When Zr3Ga5 (Pmmm) (using the Ti3Ga5 cell parameters) is calculated with r2SCAN+SOC, the electronic DOS in a window of about ±0.2 eV centered on the Fermi energy is 0.358 states/eV per atom.

We ran LDA on In4C3 (R-3m) and found that its electronic DOS in a window of about ±0.2 eV centered on the Fermi energy is 0.053 states/eV per atom.

We ran HSEsol on LaGa6 (P4/mmm) and found that its electronic DOS in a window of about ±0.2 eV centered on the Fermi energy is 0.148 states/eV per atom.

We ran r²SCAN on NbRuIrCu (Pmmm) and found that its electronic DOS in a window of about ±0.2 eV centered on the Fermi energy is 0.872 states/eV per atom, its average band velocity magnitude at EF is 2.895 10⁵ m/s, its orientationally averaged unscreened plasma frequency is 4.723 eV and its (ρλ)_avg over directions is 8.978 10⁻¹⁶ Ω m².

We ran HSE06 on Hf3C2N (P-3m1) (+1.8% shear strain between [0001] and [1-100]) and found that its electronic DOS in a window of about ±0.2 eV centered on the Fermi energy is 0.127 states/eV per atom, its E_strain is 2.624 meV/atom and its τ_shear is 3.845 GPa.

We ran PBEsol on TaRu2Ti (Fm-3m) and found that its electronic DOS in a window of about ±0.2 eV centered on the Fermi energy is 0.984 states/eV per atom, its average band velocity magnitude at EF is 3.285 10⁵ m/s, its Voigt–Reuss–Hill shear modulus is 80.49 GPa, its Hill-averaged Young's modulus is 218.5 GPa, its elastic stiffness constant C11 is 340.6 GPa and its elastic stiffness constant C12 is 212.8 GPa.

We ran HISS on α-Ti (P63/mmc) (under uniaxial strain of +2% in the [0001] direction, other dimensions fixed) and found that its electronic DOS in a window of about ±0.2 eV centered on the Fermi energy is 0.536 states/eV per atom and its average band velocity magnitude at EF is 4.415 10⁵ m/s.

We ran HSE03+SOC on BaScO3 (Pm-3m) and found that its electronic DOS in a window of about ±0.2 eV centered on the Fermi energy is 0.842 states/eV per atom.

When LaYRhCu (Amm2) is calculated with r²SCAN, the electronic DOS in a window of about ±0.2 eV centered on the Fermi energy is 0.631 states/eV per atom, the average band velocity magnitude at EF is 4.150 10⁵ m/s, the orientationally averaged unscreened plasma frequency is 3.841 eV and the (ρλ)_avg over directions is 15.66 10⁻¹⁶ Ω m².

We ran optB88-vdW on ScTa2Ru3 (P4/mmm) and found that its electronic DOS in a window of about ±0.2 eV centered on the Fermi energy is 0.709 states/eV per atom.

We ran LDA on CaAg2P (Cm) and found that its electronic DOS in a window of about ±0.2 eV centered on the Fermi energy is 0.413 states/eV per atom and its average band velocity magnitude at EF is 4.585 10⁵ m/s.

We ran OFR2 on RuCuGaAl (F-43m) (using the RuPdGaAl cell parameters) and found that its electronic DOS in a window of about ±0.2 eV centered on the Fermi energy is 0.451 states/eV per atom and its average band velocity magnitude at EF is 6.334 10⁵ m/s.